First-principles data

Task: estimate the r²SCAN result for the (110) surface of Mg4Rh6PtAs6 (Im-3m).
Answer: surface energy 1.34 J/m2

Q: What does r2SCAN+rVV10 give for a (0 1 0)-oriented surface of triclinic LiMgMnIn13GaAs16 (P1)?
A: The surface energy is 0.68 J/m2.

Task: estimate the r2SCAN+rVV10 result for a (0 0 1)-oriented surface of triclinic CsAlWSi2N5 (P1).
Answer: surface energy 0.10 J/m2

Q: What does r²SCAN give for a (10-11)-oriented surface of hexagonal MgZrAs2 (P63mc)?
A: The surface energy is 0.89 J/m2.

Q: What does r²SCAN give for the (30-2) surface of Ca3La2Te2O12 (P21/c)?
A: The surface energy is 1.08 J/m2.

Q: What does r2SCAN+rVV10 give for the (100) surface of K2Ag(HF2)I2 (C2221)?
A: The surface energy is 0.23 J/m2.

Task: estimate the r²SCAN result for a (02-21)-oriented surface of rhombohedral Y2WIr3 (R-3m).
Answer: surface energy 2.28 J/m2

Task: estimate the r²SCAN result for a (6 1 1)-oriented surface of cubic Ac3Se4 (I-43d).
Answer: surface energy 0.67 J/m2

Task: estimate the r²SCAN result for the (104) surface of LiLa2CuO2Se2 (P4/nmm).
Answer: surface energy 0.62 J/m2

Q: What does r²SCAN give for a (0001)-oriented surface of rhombohedral CoGaAl2O6 (R3) (spin polarisation off)?
A: The surface energy is 1.50 J/m2.

Q: What does r2SCAN+rVV10 give for a (1 0 0)-oriented surface of tetragonal LaN (P4/nmm)?
A: The surface energy is 0.79 J/m2.

Q: What does r2SCAN+rVV10 give for a (2 1 1)-oriented surface of cubic Gd4IrTe3 (I-43m)?
A: The surface energy is 1.01 J/m2.